Formula & Case & Functional & Remark & Initial-state Zn 1s core-level shift (CLS) from the mean Zn binding energy in the defect-free film [eV] & Change in the atom's initial-state Zn 1s binding energy on introducing the defect [eV] \\
\hline
amorphous GaZnO_x (Ga/Zn = 2/1) & Zn atom (bonded to 4 O; to 3 O without the defect; 3.80 Å from the defect) at interstitial H (charge -1; as a hydroxyl; nearest metals Ga at 2.4 Å, Ga at 2.4 Å, Ga at 2.7 Å, Zn at 2.8 Å and Ga at 3.1 Å) & r2SCAN & not checked against measurements; a learned potential made the glass; metals trap two of the electrons; includes a lasting rearrangement of the glass; without the cell's charged background, about 0.2 eV higher per unit of positive charge; with the core hole its sign may differ & 0.22 & -0.12 \\